Calculated properties

* tetragonal LaOF, F<sub>i</sub> defect: HSE06 (remark: further charges may be stable) trap level E<sub>t</sub> − E<sub>v</sub> (0/−) 0.69 eV, trap depth E<sub>c</sub> − E<sub>t</sub> (0/−) 5.67 eV